Computed values

V5Si (Cmmm, No. 65) was studied in SevenNet-0 (machine-learned potential), where its E_f equals -0.2 eV/atom. Ba3LaO4 (C2/m, No. 12) was studied in DFT-HSE06 (remark: doubtful: it includes the strain energy of another functional's geometry), where its E_f equals -2.6 eV/atom. W3SiGe5 (C2, No. 5) was studied in PET-OMAD-S (machine-learned potential), where its E_f equals 0.0 eV/atom. Mg2CdZn2Se5 (R3m, No. 160) was studied in DFT-r2SCAN, where its E_f equals -1.1 eV/atom. Within PET-OMAD-S (machine-learned potential), Pb3P2Se6 (P-3, No. 147) is found to have an E_f of -0.3 eV/atom. Within PET-OMAD-S+D3(BJ) (machine-learned potential), an atomically thin sheet of BiSb3SeTe5 (Cm, No. 8) (1L) is found to have an E_f of 0.0 eV/atom. Within DFT-r2SCAN, EuTiO3Cl (C2/m, No. 12) is found to have an E_f of -3.1 eV/atom. Within TM, Cd2HgSeTe2 (Cmc21, No. 36) (remark: doubtful: it includes the strain energy of another functional's geometry) is found to have an E_f of -0.3 eV/atom.